Formula & Space group & System & Theory & Remark & Result \\
\hline
MnSn4 & Fmmm & - & optPBE-vdW & - & density of states N(E) averaged over approximately EF ± 0.4 eV 0.602 states/eV per atom; largest atomic spin magnetic moment 2.824 μ_B \\
MgScHf & I4mm & - & LAK & - & formation energy from the elements -0.01 eV atom⁻¹ \\
Ti2GaGe3 & Amm2 & ε_biax = +2.4% in the (001) plane & GGA-PBEsol & - & density of states N(E) averaged over approximately EF ± 0.2 eV 0.351 states/eV per atom; elastic strain energy 15.80 meV atom⁻¹; mean in-plane stress (negative in compression) 6.409 GPa \\
As3SbSe2Te4 & R3m & - & evGW0@r2SCAN & doubtful & calculated smallest direct gap 0.358 eV \\